Calculations on the (010) PtNiZn₃ surface [C2/c] (thickness t = 13.6 Å) with r²SCAN+rVV10 yield a surface energy σ of 1.33 J/m^2. With DFT (PBEsol), we obtain for MgScTi₄Co₆ [I4/mmm] an average volume per atom of 13.1 Å³ per atom.